r²SCAN with HSE06 band edges + a polaron self-interaction correction run on ferroelectric orthorhombic HfO2, Ca_{Hf} defect, optimal growth conditions for doping, Ca at -5.8 eV and Hf at -9.15 eV on a chemical-potential scale where the pure elements are 0 (remark: not checked against measurements) finished: formation energy in the -1 charge state with the Fermi level at the valence band maximum = 4.51 eV
r²SCAN with HSE06 band edges run on 3C-SiC (F-43m), In on C's site, in the growth that favours it most, with chemical potentials relative to the elements of 0 eV for In and -0.59 eV for C (remark: not converged with the cell's size; an unsure finite-size correction; not checked against measurements) finished: formation energy in the +4 charge state with the Fermi level at the valence band maximum = 5.39 eV, formation energy in the +3 charge state with the Fermi level at the valence band maximum = 5.62 eV